Within DFT-PBEsol, S atom adsorption on the (111) surface of cubic Pt (Fm-3m, cubic) (stepped (557) face without reconstruction, close-packed A ledges with square microfacets, 13.6 Å terrace width, one S adatom per 8.3 Å of ledge, sitting in an hcp hollow halfway across the terrace and binding 3 terrace Pt atoms) (remark: not checked against measurements; on a coarse k-mesh; may be a saddle) is found to have an energy above the most favorable binding site at the terrace center of 0.16 eV.